DFT results

- the gas-phase reaction GaMe2(iPr) → GaHMe2 + propene: r²SCAN-D4//PBE0-D3(BJ) (remark: the same calculation in ωB97M-V missed its lab check) enthalpy of activation at 298 K (one step) 127.5 kJ/mol